hydroxylated monoclinic HfO2(001) surface (7.6 bridging OH/nm²), Zr atom (in C8H26N4Zr; bonded to 4 N, and to 2 O of the surface) of reacted Zr(NMe2)4 (turned into C8H26N4Zr (with H2 from the slab, on O)), coverage 0.95 per nm² by r2SCAN+rVV10 (remark: other products may be lower) → shortest bond length Zr-N 2.05 Å, longest bond length Zr-N 2.45 Å, shortest bond length Zr-O (to the surface) 2.10 Å, longest bond length Zr-O (to the surface) 2.26 Å, height above the adsorbate-free surface's top heavy atom 1.8 Å
(101) surface of α-cristobalite SiO2 with a single-silanol density of 4.9 nm⁻², Zr atom (in C6H17N3Zr; bonded to 3 N and C, and to 2 O of the surface) of the adsorbed product of the step O-Zr(NMe2)3* + O → O-Zr(NMe2)2(NMeCH2)* + OH (earlier: Zr(NMe2)4 binds at O-H and loses NMe2 as HNMe2), coverage 0.61 per nm² by r2SCAN+rVV10 (remark: the product may have lower forms) → shortest bond length Zr-N 2.04 Å, longest bond length Zr-N 2.23 Å, bond length Zr-C 2.55 Å, shortest bond length Zr-O (to the surface) 2.01 Å, longest bond length Zr-O (to the surface) 2.55 Å, height above the adsorbate-free surface's top heavy atom 1.3 Å